{"formula": "a-InGaZnO (In:Ga:Zn = 1:1:2)", "case": "Zn atom (bonded to 4 O; 3.63 Å from the defect) at an O vacancy holding two H (charge +2; as one H on metal and a hydroxyl; the missing O was bonded to 1 In and 3 Zn; nearest metals Zn at 2.0 Å, Zn at 2.0 Å, In at 2.1 Å, Zn at 2.4 Å and Zn at 3.6 Å)", "xc": "DFT-r2SCAN", "remark": "not checked against measurements; a learned potential made the glass; without the cell's charged background, about 0.2 eV higher per unit of positive charge; with the core hole its sign may differ", "initial-state Zn 1s binding-energy shift (relative to its element's mean in the defect-free film) [eV]": 0.79, "initial-state Zn 1s binding-energy shift (relative to the same atom without the defect) [eV]": 0.40}
{"formula": "amorphous In-Ga-Zn oxide (In:Ga:Zn = 2:1:2)", "case": "Zn atom (bonded to 4 O; 3.79 Å from the defect) at an O vacancy holding one H (charge -1; as H on metal; the missing O was bonded to 2 In and 2 Zn; nearest metals Zn at 2.0 Å, In at 2.1 Å, In at 2.3 Å, Zn at 2.4 Å and Ga at 2.7 Å)", "xc": "DFT-r2SCAN", "remark": "not checked against measurements; a learned potential made the glass; it may ionize in a larger cell; metals trap two of the electrons, and in HSE06 such forms are almost never as stable as charge +1; without the cell's charged background, about 0.2 eV higher per unit of positive charge; with the core hole its sign may differ", "initial-state Zn 1s binding-energy shift (relative to its element's mean in the defect-free film) [eV]": 0.22, "initial-state Zn 1s binding-energy shift (relative to the same atom without the defect) [eV]": 0.08}
{"formula": "a-InGaZnO (In:Ga:Zn = 3:1:2)", "case": "Zn atom (bonded to 4 O; 3.75 Å from the defect) at an O vacancy (charge 0; the missing O was bonded to 2 In, 1 Ga and 1 Zn; nearest metals Ga at 1.5 Å, In at 1.9 Å, Zn at 2.0 Å, In at 2.6 Å and Ga at 3.0 Å)", "xc": "DFT-r2SCAN", "remark": "not checked against measurements; a learned potential made the glass; with the core hole its sign may differ", "initial-state Zn 1s binding-energy shift (relative to its element's mean in the defect-free film) [eV]": -0.13, "initial-state Zn 1s binding-energy shift (relative to the same atom without the defect) [eV]": -0.05}
{"formula": "a-InGaZnO (In:Ga:Zn = 5:1:3)", "case": "Zn atom (neighbours O at 1.89, 1.90 and 1.90 Å; nearest metal Zn at 3.06 Å; 2.28 Å from the defect) at an O vacancy (charge +2; the missing O was bonded to 2 In and 2 Zn; nearest metals Zn at 2.3 Å, In at 2.6 Å, Zn at 2.8 Å, In at 2.8 Å and Ga at 3.1 Å)", "xc": "DFT-r2SCAN", "remark": "not checked against measurements; a learned potential made the glass; includes a lasting rearrangement of the glass; without the cell's charged background, about 0.2 eV higher per unit of positive charge; with the core hole its sign may differ", "initial-state Zn 1s binding-energy shift (relative to its element's mean in the defect-free film) [eV]": 1.43, "initial-state Zn 1s binding-energy shift (relative to the same atom without the defect) [eV]": 1.21}
{"formula": "low-density non-crystalline InGaZnO4 (mass density 5.24 g/cm³)", "case": "Zn atom (bonded to 4 O; 3.80 Å from the defect) at interstitial H (charge -1; as a hydroxyl; nearest metals Ga at 2.5 Å, Ga at 2.7 Å, In at 2.7 Å, Ga at 3.3 Å and Zn at 3.3 Å)", "xc": "DFT-r2SCAN", "remark": "not checked against measurements; a learned potential made the glass; metals trap two of the electrons, and in HSE06 such forms are almost never as stable as charge +1; includes a lasting rearrangement of the glass; without the cell's charged background, about 0.2 eV higher per unit of positive charge; with the core hole its sign may differ", "initial-state Zn 1s binding-energy shift (relative to its element's mean in the defect-free film) [eV]": 0.51, "initial-state Zn 1s binding-energy shift (relative to the same atom without the defect) [eV]": -0.13}
{"formula": "amorphous Ga-Zn oxide (Ga:Zn = 1:1)", "case": "Zn atom (bonded to 4 O; 3.31 Å from the defect) at interstitial H (charge -1; as H on metal; nearest metals Zn at 1.7 Å, Zn at 1.8 Å, Ga at 2.5 Å, Zn at 3.1 Å and Ga at 3.3 Å)", "xc": "DFT-r2SCAN", "remark": "not checked against measurements; a learned potential made the glass; usually not the lowest form at this charge; without the cell's charged background, about 0.2 eV higher per unit of positive charge; with the core hole its sign may differ", "initial-state Zn 1s binding-energy shift (relative to its element's mean in the defect-free film) [eV]": 0.05, "initial-state Zn 1s binding-energy shift (relative to the same atom without the defect) [eV]": -0.14}
{"formula": "a-InGaZnO (In:Ga:Zn = 1:3:2)", "case": "Zn atom (bonded to 5 O; to 4 O without the defect; 3.87 Å from the defect) at interstitial H (charge -1; as a hydroxyl; nearest metals Ga at 2.3 Å, Zn at 2.5 Å, Ga at 2.8 Å, Zn at 2.8 Å and Ga at 2.9 Å)", "xc": "DFT-r2SCAN", "remark": "not checked against measurements; a learned potential made the glass; metals trap two of the electrons, and in HSE06 such forms are almost never as stable as charge +1; without the cell's charged background, about 0.2 eV higher per unit of positive charge; with the core hole its sign may differ", "initial-state Zn 1s binding-energy shift (relative to its element's mean in the defect-free film) [eV]": -0.29, "initial-state Zn 1s binding-energy shift (relative to the same atom without the defect) [eV]": 0.11}
{"formula": "a-InGaZnO (In:Ga:Zn = 4:2:3)", "case": "Zn atom (neighbours O at 1.88, 1.96, 1.97 and 2.02 Å; nearest metal Zn at 2.98 Å; 2.59 Å from the defect) at interstitial H (charge +1; as a hydroxyl; nearest metals Zn at 2.4 Å, In at 2.5 Å, Zn at 2.6 Å, In at 2.7 Å and Ga at 3.0 Å)", "xc": "DFT-r2SCAN", "remark": "not checked against measurements; a learned potential made the glass; without the cell's charged background, about 0.2 eV higher per unit of positive charge; with the core hole its sign may differ", "initial-state Zn 1s binding-energy shift (relative to its element's mean in the defect-free film) [eV]": 0.34, "initial-state Zn 1s binding-energy shift (relative to the same atom without the defect) [eV]": 0.58}
{"formula": "a-InGaZnO (In:Ga:Zn = 3:1:1)", "case": "Zn atom (bonded to 4 O; 2.45 Å from the defect) at interstitial H (charge +1; as a hydroxyl; nearest metals Zn at 2.4 Å, Zn at 2.4 Å, In at 2.6 Å, Zn at 2.8 Å and Zn at 2.9 Å)", "xc": "DFT-r2SCAN", "remark": "not checked against measurements; a learned potential made the glass; without the cell's charged background, about 0.2 eV higher per unit of positive charge; with the core hole its sign may differ", "initial-state Zn 1s binding-energy shift (relative to its element's mean in the defect-free film) [eV]": 0.36, "initial-state Zn 1s binding-energy shift (relative to the same atom without the defect) [eV]": 0.22}
{"formula": "a-InGaZnO (In:Ga:Zn = 10:1:1)", "case": "Zn atom (bonded to 4 O; 2.83 Å from the defect) at an O vacancy holding one H (charge -1; as H on metal; the missing O was bonded to 3 In; nearest metals Ga at 1.6 Å, In at 2.1 Å, In at 2.1 Å, In at 2.2 Å and In at 3.9 Å)", "xc": "DFT-r2SCAN", "remark": "not checked against measurements; a learned potential made the glass; it may ionize in a larger cell; metals trap two of the electrons, and in HSE06 such forms are almost never as stable as charge +1; without the cell's charged background, about 0.2 eV higher per unit of positive charge; with the core hole its sign may differ", "initial-state Zn 1s binding-energy shift (relative to its element's mean in the defect-free film) [eV]": 0.28, "initial-state Zn 1s binding-energy shift (relative to the same atom without the defect) [eV]": 0.02}
{"formula": "a-InGaZnO (In:Ga:Zn = 5:1:6)", "case": "Zn atom (bonded to 4 O; 3.56 Å from the defect) at an O vacancy holding one H (charge +1; as H on metal; the missing O was bonded to 1 In, 1 Ga and 2 Zn; nearest metals Zn at 1.9 Å, In at 2.0 Å, Ga at 2.9 Å, Zn at 3.5 Å and Zn at 3.6 Å)", "xc": "DFT-r2SCAN", "remark": "not checked against measurements; a learned potential made the glass; includes a lasting rearrangement of the glass; without the cell's charged background, about 0.2 eV higher per unit of positive charge; with the core hole its sign may differ", "initial-state Zn 1s binding-energy shift (relative to its element's mean in the defect-free film) [eV]": -0.03, "initial-state Zn 1s binding-energy shift (relative to the same atom without the defect) [eV]": -0.03}
{"formula": "a-In-Zn-O (cation ratio In:Zn = 1:3)", "case": "Zn atom (bonded to 4 O; 3.64 Å from the defect) at an O vacancy (charge 0; the missing O was bonded to 2 In and 2 Zn; nearest metals In at 1.4 Å, Zn at 2.1 Å, In at 2.7 Å, Zn at 3.2 Å and Zn at 3.3 Å)", "xc": "DFT-r2SCAN", "remark": "not checked against measurements; a learned potential made the glass; includes a lasting rearrangement of the glass; with the core hole its sign may differ", "initial-state Zn 1s binding-energy shift (relative to its element's mean in the defect-free film) [eV]": 0.42, "initial-state Zn 1s binding-energy shift (relative to the same atom without the defect) [eV]": -0.01}
{"formula": "a-Ga-Zn-O (cation ratio Ga:Zn = 1:5)", "case": "Zn atom (bonded to 4 O; 2.62 Å from the defect) at interstitial H (charge +1; as a hydroxyl; nearest metals Zn at 2.4 Å, Zn at 2.5 Å, Zn at 2.5 Å, Zn at 2.6 Å and Zn at 2.6 Å)", "xc": "DFT-r2SCAN", "remark": "not checked against measurements; a learned potential made the glass; without the cell's charged background, about 0.2 eV higher per unit of positive charge; with the core hole its sign may differ", "initial-state Zn 1s binding-energy shift (relative to its element's mean in the defect-free film) [eV]": -0.17, "initial-state Zn 1s binding-energy shift (relative to the same atom without the defect) [eV]": 0.12}
{"formula": "amorphous In-Ga-Zn oxide (In:Ga:Zn = 2:1:1)", "case": "Zn atom (bonded to 3 O; 3.19 Å from the defect) at interstitial H (charge +1; as a hydroxyl; nearest metals In at 2.5 Å, Ga at 2.7 Å, In at 2.7 Å, In at 2.8 Å and In at 3.1 Å)", "xc": "DFT-r2SCAN", "remark": "not checked against measurements; a learned potential made the glass; without the cell's charged background, about 0.2 eV higher per unit of positive charge; with the core hole its sign may differ", "initial-state Zn 1s binding-energy shift (relative to its element's mean in the defect-free film) [eV]": 0.49, "initial-state Zn 1s binding-energy shift (relative to the same atom without the defect) [eV]": 0.06}
{"formula": "a-InGaZnO (In:Ga:Zn = 1:1:4)", "case": "Zn atom (bonded to 4 O; 2.49 Å from the defect) at interstitial H (charge +1; as a hydroxyl; nearest metals Zn at 2.5 Å, Zn at 2.5 Å, Zn at 2.6 Å, Zn at 2.7 Å and Ga at 3.2 Å)", "xc": "DFT-r2SCAN", "remark": "not checked against measurements; a learned potential made the glass; without the cell's charged background, about 0.2 eV higher per unit of positive charge; with the core hole its sign may differ", "initial-state Zn 1s binding-energy shift (relative to its element's mean in the defect-free film) [eV]": -0.11, "initial-state Zn 1s binding-energy shift (relative to the same atom without the defect) [eV]": 0.30}
{"formula": "a-Ga-Zn-O (cation ratio Ga:Zn = 5:1)", "case": "Zn atom (bonded to 4 O; 2.60 Å from the defect) at an O vacancy holding two H (charge +2; as one H on metal and a hydroxyl; the missing O was bonded to 3 Ga; nearest metals Ga at 1.8 Å, Ga at 1.9 Å, Ga at 2.2 Å, Ga at 3.4 Å and Ga at 3.7 Å)", "xc": "DFT-r2SCAN", "remark": "not checked against measurements; a learned potential made the glass; without the cell's charged background, about 0.2 eV higher per unit of positive charge; with the core hole its sign may differ", "initial-state Zn 1s binding-energy shift (relative to its element's mean in the defect-free film) [eV]": 0.49, "initial-state Zn 1s binding-energy shift (relative to the same atom without the defect) [eV]": 0.55}